Simulation summary

HSE06 on r²SCAN geometries run on a-In-Ga-O (cation ratio In:Ga = 2:1), In atom (bonded to 6 O; 3.48 Å from the defect) at interstitial H (charge -1; as H on metal; nearest metals In at 1.9 Å, In at 2.0 Å, In at 2.4 Å, Ga at 2.7 Å and Ga at 3.2 Å) (remark: such values missed their lab check, which had only other elements; a learned potential made the glass; usually not the lowest form at this charge) finished: ¹¹⁵In NMR quadrupolar coupling parameter C_Q = 241 MHz
r2SCAN run on a-InGaZnO (In:Ga:Zn = 1:2:1), O atom (bonded to 1 In, 1 Ga and 1 Zn; 2.98 Å from the defect) at an O vacancy (charge +2; the missing O was bonded to 2 Ga and 1 Zn; nearest metals Zn at 2.2 Å, Ga at 2.3 Å, Ga at 2.6 Å, Zn at 3.3 Å and Zn at 3.5 Å) (remark: such values missed their lab check; a learned potential made the glass) finished: NQCC C_Q for ¹⁷O = -4.22 MHz, asymmetry ηQ of the quadrupole coupling tensor = 0.77
ωB97M-V//r²SCAN+rVV10 run on PH3 adsorbed on bare monoclinic HfO2(001), coverage 0.95 per nm², intact (remark: not checked against measurements; the surface is metastable, as it has a lower form) finished: ΔE_ads (negative means binding) = -0.93 eV
ωB97M-V//ωB97X-D3(BJ) run on gaseous Pd(hfac), name: (hexafluoroacetylacetonato)palladium (remark: not checked against measurements) finished: adiabatic ionization potential = 8.90 eV, vertical first electron affinity = 1.41 eV, adiabatic electron affinity (EA_a) = 1.80 eV, vertical detachment energy of the anion = 2.56 eV
rev-vdW-DF2//r²SCAN+rVV10 run on NH₂/NH-terminated β-Si₃N₄(0001) (6.0 NH₂ nm⁻², 6.0 NH nm⁻²), reaction Hf-N-H* + WF6 → Hf-N-WF5* + HF (next cycle's ligand exchange; following N-H* + HfCl4 → N-HfCl3* + HCl and then N-HfCl3* + NH3 → N-HfCl2(NH2)* + HCl and then N-HfCl2(NH2)* + NH3 → N-HfCl(NH2)2* + HCl and then N-HfCl(NH2)2* + NH3 → N-Hf(NH2)3* + HCl; the grafted Hf is bonded to one N and two NH2 of the surface), 1.50 nm² cell (remark: not checked against measurements; other bonds change too) finished: E_rxn (separated products vs. separated reactants) = -1.47 eV, E(adsorbed products) − E(separated reactants), before desorption = -1.82 eV, energy required to desorb the gaseous product = 0.35 eV
PBE0-D3(BJ)/SMD//B3LYP-D4 run on aqueous Ga(OH)₂(H₂O)-SbH₂ + H₃PO₄ reaction (Ga–Sb cleavage, GaSb cluster model), 3 further explicit waters, etchant at 1 mol/L, a path on which the metal first binds the new group (remark: this method missed its lab check; the change with temperature is unreliable; the metal has fewer neighbors than in many solids, so may react far more easily than its film; the metal may hold too few waters; ωB97M-V's barriers on metals are below measured ones) finished: log10 of the Eyring rate constant per bond (s⁻¹) at 80 °C and 1 M etchant = 0.5, log10 of the Eyring rate constant per bond (s⁻¹) at 160 °C and 1 M etchant = 2.7
rev-vdW-DF2//r²SCAN+rVV10 run on AlMe3 adsorbed on fluorinated β-Ga2O3(010), with 2.9 terminal F and 8.7 bridging F per nm², coverage 0.73 per nm², intact (remark: not checked against measurements; partly dissociated, with a bond stretched by over 18%; counts from the monomer, though the vapour can be largely dimers; the surface is metastable, as it has a lower form; at best metastable, as a reacted form is lower in r2SCAN+rVV10) finished: ΔE_ads (negative means binding) = -1.87 eV
a collision-limit estimate on CCSD(T)//PBE0-D3(BJ) run on the gas-phase reaction Ta(NtBu)F3 → Ta(NtBu)F2 + F (remark: not checked against measurements) finished: upper limit of log10 k∞ (k∞ in s⁻¹) at 200 °C = -50.4, upper limit of log10 k∞ (k∞ in s⁻¹) at 300 °C = -38.4, upper limit of log10 k∞ (k∞ in s⁻¹) at 400 °C = -30.0
HISS run on oxygen vacancy after addition of 2 F in the near-interface region of Al₂O₃ (amorphous) on In₂O₃(001) (bixbyite), 0.1 Å into the amorphous Al2O3 from interface 1 (remark: one site in one model; a nearby site is lower; a lower state of another sort isn't counted; a lower structure may be missing; not checked against measurements) finished: passivation reaction energy with respect to F₂ molecules, with the Fermi level at midgap of bixbyite In₂O₃ (negative = exothermic) = -5.62 eV, passivation reaction energy (negative if exothermic) from 2 HF, releasing H2 (Fermi level at mid-gap of bixbyite In2O3) = 0.46 eV
scalar-relativistic LDA run on an isolated pair of neutral Ga and Hf atoms, lowest electronic state found, relative to the separate atoms (remark: not checked against measurements; lacks spin-orbit coupling, which matters here) finished: potential energy of interaction with the atoms 1.6 Å apart = 10.20 eV, potential energy of interaction with the atoms 1.8 Å apart = 3.172 eV, potential energy of interaction with the atoms 2 Å apart = -0.188 eV, potential energy of interaction with the atoms 2.2 Å apart = -1.711 eV, potential energy of interaction with the atoms 2.4 Å apart = -2.457 eV
harmonic transition-state theory on optB88-vdW//rev-vdW-DF2 run on reaction Ru(EtCp)(dmpd)* + H* → Ru(dmpd)* + EtCpH* on Ru(0001) precovered with 10.1 H per nm², 1.59 nm² cell, EtCpH: 1-ethylcyclopentadiene, dmpd: 2,4-dimethylpentadienyl (remark: the same calculation in rev-vdW-DF2 missed its lab check on clean surfaces' barriers; the search may have missed a lower arrangement of the layer; only an estimate, as no saddle converged; may be too fast, as any rise to the separated fragments isn't counted) finished: log10(kf/s⁻¹) at 200 °C, per site at unit coverages = -5.0, log10(kf/s⁻¹) at 300 °C, per site at unit coverages = -1.7, log10(kf/s⁻¹) at 400 °C, per site at unit coverages = 0.6
r2SCAN run on cubic TiN (titanium nitride) (Fm3̄m), unsupported (110) film with a thickness of 2.99 nm, made, 20 atomic layers finished: relaxed interlayer distance between layers 1 and 2 from the top = 1.336 Å, relaxed interlayer distance between layers 2 and 3 from the top = 1.558 Å, relaxed interlayer distance between layers 3 and 4 from the top = 1.513 Å
CCSD(T)//ωB97X-D3(BJ) run on gas-phase dissociative attachment (e + BCl(PH₃) → PH₃ + BCl⁻) (remark: not checked against measurements; a ground state's spin is unsure; the neutral has a lower form) finished: thermochemical onset at 0 K = 0.13 eV
r²SCAN+rVV10 run on La impurity replacing Hf at the 180° DW on (100) in the polar o-phase (Pca2_1) of HfO₂, with the tetragonal pattern kept and the polar layers in register, charge -1, defect at (0, 0, 0) of the non-polar parent's cell, one defect per 51 Å² of wall (remark: not checked against measurements; uncorrected for its images' field, which can attract the wall) finished: abs(ΔE) between the two domains = 0.008 eV
CCSD(T)//ωB97X-D3(BJ) run on the gas-phase dissociative ionization e⁻ + InH2(NEtMe) → InH(NEtMe) + H⁺ + 2 e⁻ (remark: not checked against measurements) finished: thermochemical onset at 0 K = 16.65 eV
HSE06 ΔSCF run on SiO₂ on Si₀.₇₅Ge₀.₂₅(001) biaxially strained to the Si lattice constant, O atom (bonded to 2 Si at 1.62 to 1.64 Å with an angle of 133°; 3.4 Å from the defect's centre; 3.0 Å into the amorphous SiO2 from the interface) at an O vacancy (charge 0; 0.7 Å into the amorphous SiO2 from the interface) in a stack (remark: atoms' shifts narrowly missed their lab check; one small model of the interface; the alloy is an ordered stand-in) finished: oxygen 1s binding energy minus its average over the interior of the amorphous SiO₂ lacking the defect = -0.19 eV
r2SCAN run on amorphous In-Zn oxide (In:Zn = 1:3), 18 In atoms, defect-free, quenched sample 3 (remark: such values missed their lab check, which had only other elements; a learned potential made the glass) finished: absolute indium-115 quadrupolar coupling C_Q averaged over all indium atoms = 184 MHz, magnitude of the ¹¹⁵In quadrupole coupling constant C_Q averaged over the 10 atoms with 5 O nearest neighbors = 180 MHz, magnitude of the ¹¹⁵In quadrupole coupling constant C_Q averaged over the 8 atoms with 6 O nearest neighbors = 189 MHz
B2GP-PLYP-D3(BJ)//ωB97X-D3(BJ) run on gas-phase reaction e + BH₂(NCO) → BH(NCO) + H⁺ + 2e (remark: not checked against measurements) finished: thermochemical onset at 0 K = 17.87 eV
CCSD(T)//ωB97X-D3(BJ) run on dissociative electron capture by gaseous IrO₂Br to give IrOBr + O⁻ (remark: not checked against measurements; some of this molecule's thresholds have a large triples correction; spin-contaminated) finished: thermochemical onset at 0 K = 3.62 eV
ωB97M-V/SMD//B3LYP-D4 run on HF-assisted hydrolysis of the Si–O bond in the SiO₂ cluster model Si(OH)₃-OSi(OH)₃ in aqueous solution, 3 further explicit waters, etchant at 1 mol/L, an alternative to the lowest path found, associative path (remark: this method missed its lab check) finished: largest free energy barrier at 25 °C measured from the reactants or any preceding minimum = 91.3 kJ/mol
ωB97M-V without VV10//ωB97X-D3(BJ) run on gaseous SiMe2(OH), name: hydroxodimethylsilicon finished: μ = 1.13 D
HSE06-D3(BJ)//r²SCAN+rVV10 run on clean tetragonal SrTiO₃(001) with TiO₂ as the outermost layer, etch step *OH + *OH → *O + H2O(g) (H2O forming from OH and a neighbouring OH; once the site has reacted with 2 HF), 1.21 nm² cell (remark: not checked against measurements; the initial surface may have a lower form) finished: forward activation energy = 0.92 eV, reverse activation barrier relative to the adsorbed products = 0.09 eV, overall barrier height with desorption, max(Ej − Ei) for state j after state i = 1.38 eV
ωB97M-V//r²SCAN+rVV10 with a CCSD(T) cluster correction run on trimethylsilylated α-cristobalite SiO₂(101) with 2.4 OSiMe3 and 2.4 OH per nm², etch step (*O)Si(CH3)3 + HF(g) + NH3(g) → (*O)SiF(CH3)2 + CH4(g) + NH3(g) (HF replacing CH3, with NH3 as the proton's relay), 1.63 nm² cell (remark: not checked against measurements) finished: co-adsorption energy of both molecules before reaction (negative if bound) = -1.28 eV, reaction energy at infinite separation of both reactants and products = -1.78 eV, energy of the adsorbed products relative to the separated reactants, before desorption = -2.43 eV
r²SCAN ΔSCF on r²SCAN+rVV10 geometries run on bare (111)-oriented iridium surface, Cl atom (in Cl3MoO; bonded to Mo, and to Ir of the surface; Cl-Mo 2.51 Å, Cl-surface Ir 2.40 Å) of reacted MoOCl4 (split into Cl3MoO (on Ir) and Cl (on Ir)), coverage 0.98 per nm² (remark: its lab check passed, but had no case like this; other products may be lower) finished: Cl 2p3/2 core-level binding energy relative to EF (calibrated against one experimental peak) = 198.18 eV
r²SCAN on r²SCAN+rVV10 geometries run on bare Rh(111), N atom (in C2H6NSi; bonded to 2 C and Si) of reacted SiH3(NMe2) (split into C2H6NSi (on Rh) and 3 × H (on Rh)), coverage 1.01 per nm² (remark: other products may be lower) finished: Bader effective charge of nitrogen in the ground state = -1.59 e, Bader atomic charge q(N) in the core-hole final state, hole charge counted = -1.35 e, number of electrons gained by the adsorbate on core-hole formation from Bader analysis, which overestimates the charge transfer = 0.80
rev-vdW-DF2 run on Zr in place of one Ni atom 1.7 Å below the Ni/Si-terminated NiSi(111) surface, axes b < a < c, Zr relaxes off the site (remark: a whole plane shifted sideways, so it may depend on the slab's size; metastable, as a structure with a displaced host atom lies lower) finished: h_Zr above the clean-surface top atomic plane = -0.92 Å, off-center displacement of Zr = 0.89 Å, nearest Zr–Ni separation = 2.52 Å, nearest Zr–Si separation = 2.64 Å, atoms-in-molecules (AIM) charge of zirconium = 1.35 e, maximum displacement of the host atoms = 1.33 Å
ωB97X-D3(BJ) run on gaseous Pt(CO)3(NH3), name: amminetricarbonylplatinum finished: centre-to-ligand Pt–C distance = 1.940 Å, Pt–N separation = 2.507 Å, C–Pt–C angle = 116 degrees, min ∠C-Pt-N = 101 degrees, ∠(C–Pt–N)_max = 102 degrees
r²SCAN-D4//ωB97X-D3(BJ) run on the gas-phase dissociation BBr3(SMe2) → BBr2(SMe2) + Br (remark: not checked against measurements) finished: dissociation energy at 0 K = 3.75 eV
HSE06 run on monoclinic InGaZnO₄ (IGZO) (P2/m), tin–nitrogen complex (SnGa–NO), Ga and Zn ordered in rows, charge +1, spin 1/2, on the O site with 2 Ga and 2 Zn at a mean 2.03 Å, about C1 symmetry, nucleus: N with 1 Ga at 1.92 Å, 1 Zn at 1.98 Å and 1 Sn at 2.03 Å, part of the defect and with the most spin finished: ¹⁴N Fermi contact hyperfine constant = 30.1 MHz, ¹⁴N dipolar HFCC A_dip (A∥ = A_iso + 2A_dip) = 38.8 MHz, quadrupolar coupling constant CQ for nitrogen-14 = 4.19 MHz, asymmetry of the EFG tensor = 0.47, Voronoi spin population of the atom = 0.833 electrons, spin-up minus spin-down s occupation in the atom's PAW sphere = 0.021 electrons
r²SCAN with semicore states run on a-InGaZnO (In:Ga:Zn = 2:1:1), O atom (bonded to 1 In and 2 Ga at 1.83 to 2.23 Å), defect-free, quenched sample 3 (remark: such values missed their lab check; a learned potential made the glass) finished: NQCC C_Q for ¹⁷O = 5.70 MHz
r²SCAN with HSE06 band edges run on cubic C (carbon) (Fd3̄m), ruthenium interstitial (Ruᵢ) (remark: a lower state may be missing) finished: max. stable charge state q = 2 e, minimum stable charge q_min = -1 e
r2SCAN run on a-Ga-Zn-O (cation ratio Ga:Zn = 2:1), O atom (bonded to 2 Ga and 2 Zn; 3.15 Å from the defect) at interstitial H (charge +1; as a hydroxyl; nearest metals Ga at 2.4 Å, Zn at 2.5 Å, Zn at 2.5 Å, Ga at 2.7 Å and Ga at 2.8 Å) (remark: such values missed their lab check; a learned potential made the glass) finished: NQCC C_Q for ¹⁷O = 4.66 MHz, asymmetry ηQ of the quadrupole coupling tensor = 0.48